Relaxed structures from a DFT study of these cases:
- an O vacancy near the interface of amorphous HfO2 on amorphous InGaZn4O7
- an O vacancy with added H near the interface of amorphous HfO2 on amorphous InGaZn4O7

They can include metastable forms and reference structures, such as a clean host or a free molecule. Learned potentials proposed many of the starting structures, and made any amorphous part.

A periodic cell (Ga11Hf40In11O156Zn44), relaxed in r2SCAN:
262
Lattice="11 0 0 0 11 0 0 0 26.5684" pbc="T T T"
O 4.627 8.534 0.042
Zn 10.023 0.613 0.242
O 9.838 9.699 0.169
O 0.03 7.142 0.524
O 3.088 6.388 0.559
In 1.407 2.566 0.84
O 6.923 9.111 1.003
O 2.119 9.884 1.035
Zn 7.361 7.183 1.067
O 6.241 5.584 1.206
Zn 5.7 1.926 1.424
Zn 3.083 8.285 1.362
O 5.172 0.028 1.528
O 1.403 4.536 1.459
O 10.598 1.858 1.774
In 8.05 10.688 1.933
Zn 4.412 5.684 1.959
Zn 3.288 0.04 2.104
Zn 10.244 7.89 2.164
O 4.979 3.57 2.349
O 2.453 1.774 2.473
O 7.385 1.843 2.491
Zn 5.56 9.153 2.5
Zn 6.819 4.298 2.62
O 8.826 4.284 2.553
Ga 9.106 2.501 2.713
O 8.445 7.318 2.725
O 4.344 7.706 2.756
Zn 1.395 5.172 3.253
Zn 0.776 1.78 3.645
In 3.545 3.192 3.749
O 3.339 5.456 3.679
O 0.059 6.473 3.655
O 6.87 9.915 3.739
O 10.295 9.082 3.831
O 3.915 10.518 3.929
In 8.964 5.719 4.077
Zn 9.667 10.931 4.221
Zn 8.168 8.621 4.344
Zn 5.66 0.283 4.368
O 9.858 1.939 4.388
O 1.56 3.49 4.412
Ga 3.688 7.131 4.442
O 6.977 4.885 4.53
O 2.197 8.321 4.532
Ga 0.407 7.92 4.764
O 1.258 0.322 5.032
O 4.929 2.098 4.953
Ga 2.661 10.045 5.13
Zn 6.299 3.375 5.429
O 8.206 7.181 5.631
O 4.992 7.396 5.692
O 9.938 4.942 5.838
Zn 0.92 4.63 5.926
Zn 9.484 3.037 6.029
Zn 6.462 6.142 6.044
O 8.878 10.515 5.989
O 2.162 5.995 6.445
O 5.924 10.907 6.388
Ga 1.111 1.308 6.584
O 0.034 7.947 6.558
Zn 4.593 1.358 6.737
O 7.681 2.448 6.688
Zn 5.314 9.025 6.687
O 5.304 4.51 6.848
O 3.264 9.549 6.837
Ga 7.633 0.53 6.865
O 0.331 2.924 6.931
Zn 10.104 9.604 7.199
In 9.425 6.559 7.279
O 2.79 1.185 7.388
Zn 3.644 5.265 7.428
Zn 1.887 7.563 7.611
O 0.183 0.186 7.733
O 7.595 5.524 7.939
O 6.321 8.358 8.289
In 6.56 3.655 8.375
Ga 2.629 10.456 8.419
O 5.197 2.04 8.485
O 7.712 0.287 8.687
Zn 0.609 3.869 8.686
O 10.636 5.555 8.722
O 9.352 8.423 8.66
O 3.518 6.862 8.842
O 2.564 4.122 8.901
O 1.544 9.002 8.903
Zn 3.279 2.34 9.193
Ga 0.255 0.909 9.434
Zn 4.606 8.364 9.371
Zn 5.773 0.529 9.514
O 4.213 10.265 9.528
In 6.712 6.456 9.562
In 7.675 9.351 9.735
O 2.054 0.75 9.828
O 10.716 2.577 9.862
O 5.351 4.877 10.009
In 10.872 8.898 10.176
Zn 8.29 1.365 10.382
O 7.38 3.118 10.376
In 3.3 5.471 10.415
O 10.12 10.855 10.373
Ga 10.259 5.88 10.462
O 6.055 8.002 10.8
O 8.405 6.104 10.867
O 6.913 0.006 11.045
O 4.037 2.128 11.047
O 0.49 7.119 11.059
Zn 5.585 3.339 11.322
In 3.401 0.01 11.471
O 8.897 8.854 11.45
Zn 8.401 4.256 11.631
Zn 10.815 2.621 11.824
O 10.418 4.546 11.751
O 1.674 9.838 11.926
Zn 2.073 7.973 12.045
O 2.28 4.603 12.087
O 3.721 6.891 12.072
Zn 9.381 10.606 12.196
O 9.109 1.607 12.262
Zn 2.763 2.678 12.461
Zn 8.263 7.374 12.509
Ga 5.182 7.97 12.485
O 4.739 9.752 12.544
Zn 6.399 10.786 12.9
Zn 0.601 5.521 13.032
O 5.172 4.033 13.114
O 1.017 1.828 13.151
O 6.494 7.054 13.434
O 3.771 0.974 13.458
Zn 3.551 5.204 13.52
Zn 1.067 10.835 13.545
O 8.197 4.127 13.573
O 6.577 1.619 13.748
O 1.4 7.251 13.71
Ga 8.3 2.288 13.823
O 9.546 6.706 13.838
O 10.226 10.028 13.837
Zn 6.475 5.079 14.041
Zn 10.73 8.173 14.274
O 7.179 9.625 14.278
O 3.021 3.253 14.438
Zn 4.084 10.36 14.628
Hf 4.875 2.273 14.66
O 0.022 4.376 14.664
O 4.497 8.391 14.784
O 2.105 10.006 15.01
O 9.331 1.537 15.143
Hf 1.192 2.817 15.079
Hf 9.315 5.32 15.319
O 3.181 5.925 15.307
Hf 2.559 7.855 15.362
Hf 8.765 10.372 15.354
Hf 6.508 7.903 15.519
O 7.31 5.961 15.623
O 5.279 3.877 15.92
O 4.819 0.774 16.052
O 0.637 7.933 16.096
O 8.482 8.394 16.1
O 8.29 3.808 16.231
O 0.867 1.297 16.268
O 7.59 0.482 16.573
O 10.3 10.046 16.581
O 2.009 3.539 16.846
Hf 3.575 4.809 16.96
O 5.351 6.56 16.992
Hf 1.328 10.388 16.997
O 9.839 6.059 17.119
O 5.896 9.107 17.056
Hf 8.838 2.092 17.188
O 2.874 8.796 17.205
Hf 6.703 4.727 17.374
Hf 10.113 8.069 17.409
Hf 5.887 0.078 17.695
O 10.34 3.53 18.042
Hf 4.456 7.936 18.208
O 10.174 1.033 18.341
O 7.317 2.836 18.29
O 3.028 6.211 18.293
O 2.089 0.594 18.395
Hf 1.027 2.291 18.386
O 4.96 4.254 18.422
O 0.352 9.384 18.635
O 7.748 5.831 18.764
O 8.795 8.659 18.898
O 7.507 0.218 19.041
O 4.673 9.9 18.988
O 5.164 1.482 19.216
Hf 9.652 5.114 19.169
O 2.332 3.733 19.325
O 0.373 6.81 19.318
Hf 9.408 10.596 19.561
O 5.701 7.442 19.794
Hf 4.255 3.228 20.015
Hf 1.919 5.63 20.05
Hf 7.24 1.964 20.285
O 8.686 3.63 20.335
Hf 7.724 7.655 20.261
Hf 1.177 8.742 20.337
O 0.621 2.031 20.463
O 2.885 7.564 20.497
Hf 4.398 10.947 20.622
O 10.975 4.656 20.75
O 9.001 1.086 20.865
O 9.095 6.429 20.929
O 10.99 10.361 21.027
O 5.955 3.4 21.081
O 2.468 10.204 21.055
O 3.418 1.684 21.166
O 3.652 4.979 21.181
O 8.45 9.506 21.279
O 6.199 0.517 21.442
Hf 10.017 2.725 21.536
Hf 4.771 7.36 21.642
Hf 1.635 0.907 21.827
O 4.832 9.414 21.915
O 0.223 8.03 22.016
O 6.815 7.979 22.138
O 1.488 5.869 22.291
Hf 10.301 5.824 22.444
O 5.871 5.866 22.508
O 7.928 2.544 22.661
Hf 6.694 10.027 22.718
Hf 9.941 9.923 22.759
O 10.853 1.143 22.931
O 1.865 3.033 22.908
Hf 6.605 4.072 22.941
Hf 3 4.582 23.088
O 10.395 3.873 23.216
O 3.633 7.28 23.318
O 8.4 5.479 23.412
O 4.7 3.46 23.586
Hf 1.562 7.586 23.558
O 8.388 10.898 23.587
O 9.006 8.287 23.709
O 2.333 0.641 23.829
Hf 7.251 7.09 24.049
O 5.854 0.576 24.21
O 0.37 9.424 24.253
O 0.047 6.591 24.446
Hf 0.606 2.369 24.483
O 6.27 8.918 24.505
Hf 7.741 1.512 24.661
Hf 4.086 1.817 24.775
O 2.508 5.642 24.771
Zn 9.249 4.136 24.914
O 7.33 3.586 24.959
O 5.746 6.048 25.09
O 9.607 1.943 25.25
O 2.344 8.33 25.266
Hf 4.066 7.083 25.421
O 2.451 2.82 25.529
Hf 9.942 8.144 25.581
Hf 1.986 10.328 25.589
O 0.084 4.044 25.74
O 3.857 0.04 25.796
O 8.284 7.061 25.877
O 0.828 0.927 26.063
Hf 5.768 10.19 26.134
O 5.179 2.6 26.231
Zn 6.034 4.392 26.228
O 7.402 0.501 26.396
Hf 1.174 5.647 26.389
